Simulation summary

## C2H4N2Se2 (P21/c), at 2 GPa
HSE06+D3 results
remark: doubtful
electron band mass: 1.42 mₑ

## Cd₂Mn₂SSe₃ (P1, triclinic), uniaxial strain ε = +2.4% along [001]
HSE results
electron band mass: 0.19 mₑ

## AlF₆NiTl (P312, trigonal)
r²SCAN results
electron band mass: 5.26 mₑ

## O₆SbScZn₂ (R3, rhombohedral)
TASK results
electron band mass: 0.41 mₑ

## AlIn₃N₅Sc (Imm2, orthorhombic)
r²SCAN results
electron band mass: 0.16 mₑ

## C5H5FIN (P21/m), at 1.5 GPa
HSE06+D3 results
electron band mass: 1.56 mₑ

## Sc5InN6 (P4/mmm)
r²SCAN results
electron band mass: 0.27 mₑ

## AlO₄W (C2/m, monoclinic), +3% biaxial strain parallel to (100)
LDA results
remark: doubtful
electron band mass: 2.04 mₑ